Simulation summary

## 1T-platinum(IV) sulfide (No. 164), +1% biaxial strain parallel to (10-10)
GFN1-xTB (tight binding) results
energy relative to the unstrained cell: -196.3 meV/atom
mean in-plane stress, positive in tension: 2.480 GPa